Calculated properties

TiSi2 in P3212, Ni substituting for Ti, 1 in 9
functional: r2SCAN
energy of substitution: 1.98 eV

Mo3 Re1 S6 Te2 in P1, I substitutional on S (IS) (site 6 of 6), 1-in-12 replacement
functional: r²SCAN+D3(BJ)-ATM+SOC
remark: doubtful: it includes the strain energy of another functional's geometry
energy of substitution: 1.53 eV